Simulation summary

Formula & Symmetry & Case & Method & Remark & Result \\
\hline
Zr2TiN3 (10-10) surface & P-3m1 & 5.5 Å thick layer & PBE & doubtful: it includes the strain energy of another functional's geometry & surface formation energy 2.6 J m-2 \\
gallium arsenide & Cmc21 & As-site Ge (Ge_As), (10-10)-oriented, in-plane biaxial strain of +1%, 1 of 16 sites doped & PBEsol & - & lattice parameter a 4.028 Å; b 6.844 Å; c 6.640 Å; mean dopant-site bond length (CN = 4) 2.422 Å; relative change in volume per atom -0.363 % \\
delta-molybdenum mononitride & P63mc & N-site Cl (Cl_N) (site 2 of 2), 1/16 substitution & PBEsol & doubtful: it includes the strain energy of another functional's geometry & ΔE_sub 3.8 eV \\
Cs2GeCS & P-6m2 & - & PBEsol & without LO-TO splitting & top zone-centre optical mode 469 cm⁻¹ \\
Hf4Co7Ge6 & Im-3m & Hf-site Zr (Zr_Hf), 25% Zr-doped & PBE & - & electronic density of states near the Fermi level (within about 0.4 eV) 0.505 states/eV per atom \\
Zr4AuP & P4/mcc & - & PET-OMAD-S (machine-learned potential) & - & average volume per atom 19 Å³/atom \\
CuPt-ordered InAlP2 (11-20) surface & - & 10.0 Å thick layer & PBEsol & - & surface formation energy 0.8 J m-2 \\
Hf3Zr2S10 & C2/m & - & PBE+D3(BJ) & - & formation enthalpy -1.7 eV atom⁻¹ \\